According to ωB97M-V/SMD//B3LYP-D4 with no outer waters, aqueous [BiF(OH)(H2O)3]⁺ (distorted square pyramidal, singlet) has a Bi–F Wiberg bond index of 0.48, a Bi–OH Wiberg bond index of 0.72, a lowest Bi–O(H2O) WBI of 0.18 and a max. WBI(Bi–OH2) of 0.26.